AM05 predicts that Ta$_{2}$C (space group P$\bar{3}$1m) has an electronic density of states near the Fermi level (within about 0.4 eV) of 0.385 states/eV per atom.
optB88-vdW predicts that LaAuAl (space group Imm2) (fixed LaZnAl cell) has an electronic density of states near the Fermi level (within about 0.4 eV) of 0.644 states/eV per atom.
LDA predicts that Rh$_{4}$Au (space group I4/m) has an electronic density of states near the Fermi level (within about 0.4 eV) of 1.512 states/eV per atom.
optB86b-vdW gives Ti$_{8}$Ni$_{2}$AgPd (space group I4/mmm) an electronic density of states near the Fermi level (within about 0.4 eV) of 0.821 states/eV per atom.
r2SCAN gives PbGe$_{3}$ (space group I$\bar{4}$2d) an electronic density of states near the Fermi level (within about 0.4 eV) of 0.075 states/eV per atom.
HSE06+D3(BJ) gives Pt$_{3}$Te$_{2}$Se$_{4}$ (space group Cm) an electronic density of states near the Fermi level (within about 0.4 eV) of 0.216 states/eV per atom.
LDA gives Cr3Si-type Mo$_{3}$Al an electronic density of states near the Fermi level (within about 0.4 eV) of 0.419 states/eV per atom.
mTASK predicts that Ge$_{3}$Se$_{4}$ (space group Pbam) has an electronic density of states near the Fermi level (within about 0.4 eV) of 0.128 states/eV per atom.
r2SCAN predicts that Ti6AlInN2 (space group Fm-3m) has an electronic density of states near the Fermi level (within about 0.4 eV) of 1.056 states/eV per atom, a frequency of the highest optical mode at Γ in the computed cell of 604.0 cm-1 and a mixing energy relative to Ti$_{3}$InN and Ti$_{3}$AlN in the Pm$\bar{3}$m structure of 6.949 meV per atom.
AM05 predicts that Nb6Mo2WPt3 (space group Immm) (remark: doubtful: the cells may differ in a second way, such as a distortion that only some of them made, so their differences needn't come from the stated change) has an electronic density of states near the Fermi level (within about 0.4 eV) of 1.022 states/eV per atom.
HISS+SOC gives Ca4LaY3Zn4 (space group Cm) an electronic density of states near the Fermi level (within about 0.4 eV) of 0.713 states/eV per atom and a mixing energy relative to CaLaZn and CaYZn in the I4mm structure of 6.322 meV per atom.
OFR2 gives W$_{2}$Mo$_{4}$C$_{5}$Si (space group P3m1) an electronic density of states near the Fermi level (within about 0.4 eV) of 0.339 states/eV per atom.
HISS+SOC gives SnGe$_{3}$Pb$_{8}$ (space group P3m1) an electronic density of states near the Fermi level (within about 0.4 eV) of 0.144 states/eV per atom.
TPSS gives BaCaN$_{4}$ (space group C2) an electronic density of states near the Fermi level (within about 0.4 eV) of 0.472 states/eV per atom.
HSE06 gives MgCdSc$_{8}$Zr$_{2}$ (space group I4/mmm) (+1.6% biaxial strain parallel to (110), zero out-of-plane strain) an electronic density of states near the Fermi level (within about 0.4 eV) of 1.059 states/eV per atom, an E$_{strained}$ − E$_{unstrained}$ of 5.860 meV per atom and an avg. in-plane stress (+ = tension) of 2.324 GPa.
PBEsol gives MgInZr8Ag2 (space group I4/mmm) (remark: doubtful: it relaxed to a cell whose proportions differ from the given one's by over 8%) an electronic density of states near the Fermi level (within about 0.4 eV) of 0.919 states/eV per atom, an isotropic shear modulus μ (Hill approximation) of 27.65 GPa, a Hill Young's modulus E$_{H}$ of 75.15 GPa, a C$_{11}$ of 104.0 GPa, a C$_{12}$ of 74.10 GPa and a C$_{13}$ of 85.71 GPa.
PBEsol predicts that SrCu$_{2}$O$_{3}$ (space group Pmmn) (uniaxially strained by -1.5% along [001], zero transverse strain) has an electronic density of states near the Fermi level (within about 0.4 eV) of 0.301 states/eV per atom, an E$_{strained}$ − E$_{unstrained}$ of 1.002 meV per atom and a longitudinal stress in uniaxial tension (+) or compression (−) of -1.631 GPa.
LDA (VWN) predicts that Ca$_{4}$GeP (space group P4/mmm) has an electronic density of states near the Fermi level (within about 0.4 eV) of 0.415 states/eV per atom.
r2SCAN gives SrPdMnSiGe (space group C2) an electronic density of states near the Fermi level (within about 0.4 eV) of 0.413 states/eV per atom, a spin polarization around the Fermi energy of 21.22 %, a frequency of the highest optical mode at Γ in the computed cell of 306.5 cm-1, a maximum local spin moment of 3.789 μB and a mixing energy relative to SrPdMnGe$_{2}$ and SrPdMnSi$_{2}$ in the I$\bar{4}$m2 structure of -1.157 meV per atom.
PBEsol gives Pb$_{6}$S$_{5}$ (space group C2/m) (+2% biaxial strain parallel to (001), zero out-of-plane strain) an electronic density of states near the Fermi level (within about 0.4 eV) of 0.203 states/eV per atom, an E$_{strained}$ − E$_{unstrained}$ of 6.104 meV per atom and an avg. in-plane stress (+ = tension) of 1.763 GPa.
r²SCAN+D3(BJ)-ATM predicts that Pt$_{3}$S$_{8}$ (space group R$\bar{3}$) has an electronic density of states near the Fermi level (within about 0.4 eV) of 0.454 states/eV per atom.
r²SCAN+D3(BJ) gives HfNb$_{2}$O$_{4}$ (space group I4$_{1}$/amd) (remark: doubtful: this method may have relaxed the cell to another structure than the given one) an electronic density of states near the Fermi level (within about 0.4 eV) of 0.289 states/eV per atom.
r2SCAN predicts that Ba2Sr2Cd4Si3Ge (space group I4mm) has an electronic density of states near the Fermi level (within about 0.4 eV) of 0.169 states/eV per atom.
AM05 predicts that CrHfAs$_{2}$ (space group P$\bar{3}$m1) ((0001) plane strained biaxially by +2%) has an electronic density of states near the Fermi level (within about 0.4 eV) of 0.512 states/eV per atom and a maximum local spin moment of 2.838 μB.